InAlS3 in P61 / r²SCAN+rVV10 / change of the mean refractive index with pressure 24.12 10⁻³ per GPa / largest stress-optic coefficient 13.93 per TPa / largest acousto-optic figure of merit for longitudinal sound 24.72 10⁻¹⁵ s³/kg / largest Brillouin figure n⁷p²/ρv 868 10⁻⁹ m² s/kg
Rb2MoSe4 in Pnma / r²SCAN+rVV10 / change of the mean refractive index with pressure 104.96 10⁻³ per GPa / largest stress-optic coefficient 84.32 per TPa / largest acousto-optic figure of merit for longitudinal sound 518.5 10⁻¹⁵ s³/kg / largest Brillouin figure n⁷p²/ρv 3674.9 10⁻⁹ m² s/kg
Tl2Ba3I8 in C2 / r²SCAN+rVV10 / change of the mean refractive index with pressure 51.32 10⁻³ per GPa / largest stress-optic coefficient 34.62 per TPa / largest acousto-optic figure of merit for longitudinal sound 99 10⁻¹⁵ s³/kg / largest Brillouin figure n⁷p²/ρv 984.9 10⁻⁹ m² s/kg
Na3H3Se2S in P3m1 / r²SCAN+rVV10 / change of the mean refractive index with pressure 22.24 10⁻³ per GPa / largest stress-optic coefficient 100.4 per TPa / largest acousto-optic figure of merit for longitudinal sound 18.13 10⁻¹⁵ s³/kg / largest Brillouin figure n⁷p²/ρv 438.7 10⁻⁹ m² s/kg
tetragonal TlTcO4 / r²SCAN+rVV10 / change of the mean refractive index with pressure 75.66 10⁻³ per GPa / largest acousto-optic figure of merit for longitudinal sound 316.8 10⁻¹⁵ s³/kg / largest Brillouin figure n⁷p²/ρv 3592.8 10⁻⁹ m² s/kg
Mg2PBr in I-42d / r²SCAN+rVV10 / change of the mean refractive index with pressure 7.70 10⁻³ per GPa / largest stress-optic coefficient 12.6 per TPa / largest acousto-optic figure of merit for longitudinal sound 3.01 10⁻¹⁵ s³/kg / largest Brillouin figure n⁷p²/ρv 130.6 10⁻⁹ m² s/kg
Cs2HgI4 in P21/m / r²SCAN+rVV10 / change of the mean refractive index with pressure 87.63 10⁻³ per GPa / largest acousto-optic figure of merit for longitudinal sound 287.8 10⁻¹⁵ s³/kg / largest Brillouin figure n⁷p²/ρv 1053.1 10⁻⁹ m² s/kg
RbSrPSe2S2 in Pnma / r²SCAN+rVV10 / change of the mean refractive index with pressure 37.01 10⁻³ per GPa / largest stress-optic coefficient 25.4 per TPa / largest acousto-optic figure of merit for longitudinal sound 66 10⁻¹⁵ s³/kg / largest Brillouin figure n⁷p²/ρv 1069.5 10⁻⁹ m² s/kg